First-principles data

r2SCAN+D3(BJ) predicts that Te_As in tetragonal B4P2AsSb [P-4m2, no. 115] (1 in 8) (remark: doubtful) has a substitution energy of 2.57 eV.